Simulation summary

With ωB97M-V//r2SCAN+rVV10, we obtain for the reaction C8H11O3Si* + H* → C8H12O3Si at a full inhibitor layer of trimethoxy(phenyl)silane (bound by SiPh(OMe)3 + H* → SiC8H11O2* + CH4O; 2.5 per nm²) on amorphous HfO₂ with 6.7 OH/nm² (supercell area of 1.19 nm²) (remark: r2SCAN+rVV10 missed its lab check on layers' densities and losses; an unconfirmed saddle; one patch of a glass that a learned potential made) an E_a of 1.26 eV.